DFT results

r²SCAN gives CoGaTi2 (space group P4/mmm, #123) an elastic stiffness constant C11 of 206 GPa, an elastic stiffness constant C12 of 97.4 GPa, an elastic stiffness constant C13 of 125 GPa, an elastic stiffness constant C33 of 190 GPa, an elastic stiffness constant C44 of 101 GPa and an elastic stiffness constant C66 of 102 GPa.